We ran HSE06 hybrid DFT on a (101) slab of barium aluminum oxide (BaAl2O4) [P212121, No. 19] (terminated by O over 2 Al, from the bulk band edges) and found that its electron affinity (EA) is 1.94 eV.
When a (10-10) slab of barium tin oxide BaSn3O4 [P-62c, No. 190] (terminated by Sn over 2 O, from the bulk band edges) is calculated with r2SCAN meta-GGA, the electron affinity (EA) is 2.97 eV.
When a (110) slab of strontium iron niobate (Sr2FeNbO6) [Fm-3m, No. 225] (terminated by half a plane of O over Sr2FeNbO2, from the bulk band edges) is calculated with HSE06 hybrid DFT, the electron affinity (EA) is 3.84 eV.
We ran HSE06 hybrid DFT on a (011) slab of copper gold fluoride CuAuF4 [P-1, No. 2] (terminated by half a plane of Cu over F, from the bulk band edges) and found that its electron affinity (EA) is 6.27 eV.
When a (10-10) slab of indium beta-alumina (InAl11O17) (terminated by In (out of InAl6O3) over half a plane of O, Al6O3 (out of InAl6O3) and 2 O, from the bulk band edges) is calculated with HSE06 hybrid DFT, the electron affinity (EA) is 1.20 eV.
When a (11-1) slab of CuGaSeS [Cc, No. 9] (terminated by Se over Ga, Se and Ga, from the bulk band edges) is calculated with r2SCAN meta-GGA, the electron affinity (EA) is 4.23 eV.
When the (11-20) surface of Te [R-3] (ending in Te over Te and Te, from the bulk band edges) is calculated with r2SCAN+rVV10, the electron affinity (EA) is 4.15 eV. In the lab, Te (P3121) shows an electron affinity of 4.44 eV (298 K).
When a (111) slab of intermetallic ZrPtSn [F-43m, No. 216] (terminated by Zr over Pt, from the bulk band edges) is calculated with r2SCAN meta-GGA, the electron affinity (EA) is 2.38 eV.
We ran r2SCAN meta-GGA on the (001) surface of Cu2CdGeSe3S [Cm] (ending in half a plane of Cu over SeS, from the bulk band edges) and found that its electron affinity (EA) is 4.66 eV.
We ran HSE06 hybrid DFT on a (10-1) slab of BaLaBS4 [P21/m, No. 11] (terminated by B over S, from the bulk band edges) and found that its electron affinity (EA) is 2.38 eV.
When a (0001) slab of SiAsTe3 [R-3, No. 148] (terminated by 3 Te over Si, from the bulk band edges) is calculated with r2SCAN+rVV10, the electron affinity (EA) is 4.04 eV.
When a (110) slab of ZnGaON [Pca21, No. 29] (terminated by ZnO over GaN, from the bulk band edges) is calculated with HSE06 hybrid DFT, the electron affinity (EA) is 3.91 eV.
When a (21-30) slab of 2H-barium manganese trioxide [P63/mmc, No. 194] (terminated by O over O, Ba and O, from the bulk band edges) is calculated with r2SCAN+U, the electron affinity (EA) is 3.09 eV.
When a (001) slab of low-temperature 4H-strontium manganese trioxide (terminated by O over Mn, from the bulk band edges) is calculated with HSE06 hybrid DFT, the electron affinity (EA) is 5.32 eV.
When a (100) slab of lithium sulfocyanate (LiSCN) [Pnma, No. 62] (terminated by S over C, from the bulk band edges) is calculated with HSE06 hybrid DFT, the electron affinity (EA) is 1.81 eV.
When the (01-12) surface of 51R-SiC [R3m] (ending in half a plane of Si2C2 over Si2C2 and Si3C3, from the bulk band edges) is calculated with r2SCAN meta-GGA, the electron affinity (EA) is 3.40 eV. As measured, SiC (4H, P63mc) has an electron affinity of 3.17 eV.
When a (100) slab of silicon(IV) selenide (SiSe2) [P21/c, No. 14] (terminated by Se over Se and Si, from the bulk band edges) is calculated with HSE06 hybrid DFT, the electron affinity (EA) is 3.31 eV.
When a (100) slab of K3OCl [Pnma, No. 62] (terminated by 2 K over Cl, from the bulk band edges) is calculated with r2SCAN+rVV10 (remark: The ionisation energy lies outside the usual range, so it may be wrong), the electron affinity (EA) is 0.04 eV.
When a (201) slab of PbFe2(AsO4)2(OH)2 [C2/m, No. 12] (terminated by O over 2 O, from the bulk band edges) is calculated with HSE06 hybrid DFT, the electron affinity (EA) is 4.91 eV.
We ran r2SCAN+U on a (11-20) slab of grattarolaite (Fe3O3(PO4)) [R3m, No. 160] (terminated by half a plane of FeO over half a plane of FeO and O, from the bulk band edges) and found that its electron affinity (EA) is 4.98 eV.
When a (10-1) slab of strontium calcium tin telluride Sr2CaSnTe4 [P2/m, No. 10] (terminated by SrCaTe2 over SrSnTe2, from the bulk band edges) is calculated with r2SCAN+rVV10, the electron affinity (EA) is 2.33 eV.
We ran r2SCAN meta-GGA on a (01-1) slab of calcium metagermanate wollastonite (terminated by O over O and O, from the bulk band edges) and found that its electron affinity (EA) is 3.24 eV.
We ran HSE06 hybrid DFT on the (20-1) surface of Ba2Ca(BO3)2 [C2/m] (ending in BO over Ba, from the bulk band edges) and found that its electron affinity (EA) is 0.26 eV.
We ran r2SCAN meta-GGA on a (001) slab of disodium tin trioxide (Na2SnO3) [C2/c, No. 15] (terminated by half a plane of Na over 3 O, from the bulk band edges) and found that its electron affinity (EA) is -0.54 eV.
We ran HSE06 hybrid DFT on a (110) slab of Cu2MgSiTeSe3 [Cm, No. 8] (terminated by half a plane of Mg over Se, from the bulk band edges) and found that its electron affinity (EA) is 4.30 eV.
We ran HSE06 hybrid DFT on a (010) slab of InSbS4 [Imma, No. 74] (terminated by half a plane of SbS2 over S, from the bulk band edges) and found that its electron affinity (EA) is 6.26 eV.
We ran r2SCAN+rVV10 on the (01-1) surface of Sb8Se3S9 [P-1] (ending in 2 S over Se, from the bulk band edges) and found that its electron affinity (EA) is 4.68 eV.
When a (010) slab of strontium aluminum arsenide Sr5Al2As6 [Pbam, No. 55] (terminated by Sr over As, from the bulk band edges) is calculated with r2SCAN+rVV10, the electron affinity (EA) is 1.56 eV.
We ran r2SCAN+rVV10 on the (011) surface of LaCuTeSe [P21/c] (ending in Cu over Te, from the bulk band edges) and found that its electron affinity (EA) is 3.81 eV.
When a (001) slab of ordered CdGeAs0.5P1.5 [C2, No. 5] (terminated by half a plane of As over Cd, from the bulk band edges) is calculated with HSE06 hybrid DFT, the electron affinity (EA) is 3.53 eV.
When a (11-20) slab of hexagonal neodymium(III) phosphate (terminated by half a plane of O over half a plane of O, half a plane of Nd2P2, half a plane of O, 2 O, half a plane of O and NdP, from the bulk band edges) is calculated with HSE06 hybrid DFT (remark: 4f levels left out), the electron affinity (EA) is 1.60 eV.
When a (0001) slab of barium hafnium vanadium oxide BaHfV2O8 [P-3m1, No. 164] (terminated by half a plane of Ba over O, from the bulk band edges) is calculated with HSE06 hybrid DFT, the electron affinity (EA) is 1.90 eV.